First-principles data

Re5Fe3 [Cmmm]; DFT (LDA); density of states within about 0.2 eV of the Fermi energy 0.943 states/eV per atom; G_VRH 175.9 GPa; aggregate Young's modulus Y (VRH) 456.7 GPa; Poisson's ratio (Voigt–Reuss–Hill average) 0.298; speed of sound (longitudinal, polycrystalline) 5.828 km/s; polycrystalline transverse sound velocity 3.126 km/s
VFe8 [I4/mmm], (001) biaxial strain, ε = -0.75%; DFT-PBEsol (remark: doubtful); magnetic moment per atom 1.74 Bohr magnetons per atom
C32H34N2O2Se2 [P-1]; HSE06+D3(BJ); computed E_gap 1.13 eV
Ag3TlGa2Se6 [C2/m]; DFT-HSE06; density of states within about 0.4 eV of the Fermi energy 0.310 states/eV per atom
CaPtSn [P213]; SG4; mean atomic volume 25.6 Å^3/atom
Sr2Zr3O8 [C2/m]; GW (G₀W₀@PBEsol); computed Eg^dir 6.092 eV
NbMo3Se6Te2 [P3m1], +1.6% biaxial strain parallel to (0001), zero out-of-plane strain; v2-sregTM (remark: doubtful: the average over energy may be far from the value at the Fermi level itself, and can even change the other way); density of states within about 0.4 eV of the Fermi energy 0.245 states/eV per atom
C18H8N4O2 [P21/c], external pressure of 4 GPa; r2SCAN+D3(BJ); computed Eg^dir 1.256 eV
LiSmSe2 [R-3m]; PET-OMat-S (machine-learned potential); minimum optical phonon frequency ω_min at the Γ point (imaginary modes negative) 105.8 cm^-1
Ba4Pt2AuZn [P-6m2], (11-20) biaxial strain, ε = +0.8%; DFT-HSE06; density of states within about 0.2 eV of the Fermi energy 0.554 states/eV per atom
MgBePb2P4 [I-4]; DFT-r2SCAN (remark: doubtful); average electron effective mass 0.22 m₀
Cr2TaMoC4 [Pmm2]; MACE-MPA-0 (machine-learned potential); minimum optical phonon frequency ω_min at the Γ point (imaginary modes negative) 123.5 cm^-1
Zr3GeN [Cmcm]; DFT-HSE06; minimum optical phonon frequency ω_min at the Γ point (imaginary modes negative) 124.7 cm^-1
C2Cl4N3As [Cmcm], on the lattice of C2Cl4N3P; HISS; computed Eg^dir 4.787 eV
SrZnBiH [P3m1]; DFT-r2SCAN (remark: without LO-TO splitting); highest-frequency Γ mode without LO–TO splitting 1316 cm^-1
Ni4Au2Ag3 [C2/m], lattice parameters set to Pd4Au2Ag3 values; DFT-HSE06 (remark: doubtful: the cell isn't fully relaxed); computed E_gap 0.00 eV
CaRuCuSi2 [I-4m2], (001) biaxial strain, ε = -1.5%; optB88-vdW; density of states within about 0.2 eV of the Fermi energy 0.546 states/eV per atom
Mn2Co3Ge [P-3m1]; DFT-PBEsol; density of states within about 0.2 eV of the Fermi energy 0.347 states/eV per atom; spin polarization ratio near the Fermi energy 99.80 %; largest local magnetic moment (spin contribution) 2.904 μ_B; magneto-crystalline anisotropy energy per atom (positive values indicate an easy axis) 0.019 meV per atom; volumetric magnetocrystalline anisotropy Kmc (positive for easy axis, negative for easy plane) 0.265 MJ/m³; atomic orbital magnetic moment (most magnetic element) 0.012 μ_B
Cd3HgSeTe3 [P3m1]; PBEsol+D3(BJ); computed E_gap 0.00 eV
C2MgN2Se2 [P21/c], external pressure of 1.5 GPa; HSE12s; computed E_gap 3.94 eV
BaMnAs [P4/nmm]; DFT-PBEsol; magnetic moment per atom 0.61 Bohr magnetons per atom
Co4Cu [R-3m]; DFT-HSE06; magnetic moment per atom 1.48 Bohr magnetons per atom
MnB4 [Immm], +0.5% biaxial strain in the (001) plane; DFT-PBEsol; density of states within about 0.2 eV of the Fermi energy 0.157 states/eV per atom; spin polarization ratio near the Fermi energy -13.34 %; largest local magnetic moment (spin contribution) 0.557 μ_B; strain energy per atom 0.476 meV per atom; average in-plane stress (tensile positive) 3.317 GPa
SnPtS2Se2 [Pm]; HSE06+D3(BJ); computed Eg^dir 1.164 eV